Computed values

[r²SCAN with HSE06's shift] amorphous silicon lanthanum oxide (La/(Si+La) = 0.24) (remark: a learned potential made the glass): n(633 nm) = 1.632
[r²SCAN with HSE06's shift] amorphous C37H32Si31 at 2.100 g/cm³ (remark: a learned potential made the glass; this method failed a lab check: refractive index): n(633 nm) = 2.162
[r²SCAN with HSE06's shift] amorphous H46B40N14 at 1.917 g/cm³ (remark: a learned potential made the glass; this method failed a lab check: refractive index): n(633 nm) = 2.207
[r²SCAN with HSE06's shift] a-Si0.36B0.3N0.34:H (50 at.% H, ρ = 2.153 g/cm³) (remark: a learned potential made the glass; this method failed a lab check: refractive index): n(633 nm) = 2.226
[r²SCAN with HSE06's shift] a-IGZO (Ga:Zn:In = 59:28:13) (remark: a learned potential made the glass): n(633 nm) = 1.945
[r²SCAN with HSE06's shift] amorphous zinc tungsten silicon oxide (W/(Zn+W+Si) = 0.2, Si/(Zn+W+Si) = 0.14) (remark: a learned potential made the glass): n(633 nm) = 1.891
[r²SCAN with HSE06's shift] amorphous N38H30B17Si15 at 1.950 g/cm³ (remark: a learned potential made the glass; this method failed a lab check: refractive index): n(633 nm) = 1.825
[r²SCAN with HSE06's shift] amorphous aluminum boron titanium oxide (B/(Al+B+Ti) = 0.24, Ti/(Al+B+Ti) = 0.05) (remark: a learned potential made the glass): n(633 nm) = 1.672
[r²SCAN with HSE06's shift] amorphous Si65N27C8 at 2.417 g/cm³ (remark: a learned potential made the glass; this method failed a lab check: refractive index): n(633 nm) = 3.370
[r²SCAN with HSE06's shift] amorphous zinc tungsten oxide (W/(Zn+W) = 0.2) (remark: a learned potential made the glass): n(633 nm) = 2.001